{"compound": "underdense amorphous InGaZnO4 of density 5.53 g/cm³", "system": "Zn atom (neighbours O at 1.89 and 1.92 Å; nearest metal Zn at 2.45 Å; 2.24 Å from the defect) with the most spin in its sphere at an O vacancy holding one H (charge 0; as H on metal; the missing O was bonded to 1 In and 2 Zn; nearest metals Zn at 1.5 Å, Zn at 2.2 Å, In at 2.3 Å, Ga at 3.0 Å and Zn at 3.4 Å)", "method": "LAK on r2SCAN geometries", "remark": "a learned potential made the glass; it may ionize in a larger cell; this form is never the stable one in HSE06", "integrated s spin density within the atom's PAW sphere [electrons]": 0.101, "p spin population ρp inside the atom's PAW sphere [electrons]": 0.069, "net spin of d character in the atom's projector augmented-wave sphere [electrons]": -0.001}
{"compound": "am-Ga2O3", "system": "Ga atom (neighbours O at 1.81, 1.90, 1.92 and 2.03 Å; nearest metal Ga at 2.84 Å; 2.18 Å from the defect) at an O vacancy with one H 2.1 Å away (charge 0; as H on metal; the missing O was bonded to 2 Ga; the metals nearest to the vacant site are Ga at 1.2 Å, Ga at 2.2 Å, Ga at 3.2 Å, Ga at 3.5 Å and Ga at 3.5 Å)", "method": "HSE06 on r2SCAN geometries", "remark": "a learned potential made the glass; this form is never the stable one in HSE06", "integrated s spin density within the atom's PAW sphere [electrons]": 0.010, "p spin population ρp inside the atom's PAW sphere [electrons]": 0.016, "net spin of d character in the atom's projector augmented-wave sphere [electrons]": 0.008}
{"compound": "amorphous indium gallium zinc oxide with an atomic ratio of In:Ga:Zn = 2:3:1", "system": "In atom (neighbours O at 2.07, 2.12, 2.15, 2.16 and 2.44 Å; H at 2.07 Å; nearest metal Zn at 3.00 Å; 2.07 Å from the defect) at an O vacancy with one H 2.3 Å away (charge 0; as H on metal; the missing O was bonded to 2 In and 1 Ga; the metals nearest to the vacant site are Ga at 1.7 Å, In at 1.8 Å, In at 2.5 Å, Ga at 2.9 Å and Zn at 3.1 Å)", "method": "r2SCAN", "remark": "a learned potential made the glass; this form is never the stable one in HSE06", "integrated s spin density within the atom's PAW sphere [electrons]": 0.011, "p spin population ρp inside the atom's PAW sphere [electrons]": 0.017, "net spin of d character in the atom's projector augmented-wave sphere [electrons]": 0.011}
{"compound": "amorphous ternary oxide containing indium and gallium in a mole ratio of 1 to 5", "system": "Ga atom (neighbours O at 1.85, 1.85 and 1.85 Å; nearest metal Ga at 2.78 Å; 1.99 Å from the defect) with the most spin in its sphere at an O vacancy (charge +1; the missing O was bonded to 3 Ga; nearest metals Ga at 1.9 Å, Ga at 2.0 Å, Ga at 2.4 Å, Ga at 2.9 Å and In at 3.7 Å)", "method": "r2SCAN", "remark": "a learned potential made the glass; this form is never the stable one in HSE06", "integrated s spin density within the atom's PAW sphere [electrons]": 0.068, "p spin population ρp inside the atom's PAW sphere [electrons]": 0.085, "net spin of d character in the atom's projector augmented-wave sphere [electrons]": 0.008}
{"compound": "amorphous Ga-Zn oxide (Ga:Zn = 5:1)", "system": "Ga atom (neighbours O at 1.87, 1.88, 1.90, 1.95 and 2.18 Å; nearest metal Ga at 2.91 Å; 6.79 Å from the defect) at an O vacancy (charge +1; the missing O was bonded to 4 Ga; nearest metals Ga at 1.8 Å, Ga at 2.0 Å, Ga at 2.2 Å, Ga at 2.4 Å and Ga at 3.0 Å)", "method": "HSE06 on r2SCAN geometries", "remark": "a learned potential made the glass; this form is never the stable one in HSE06", "integrated s spin density within the atom's PAW sphere [electrons]": 0.005, "p spin population ρp inside the atom's PAW sphere [electrons]": 0.004, "net spin of d character in the atom's projector augmented-wave sphere [electrons]": 0.001}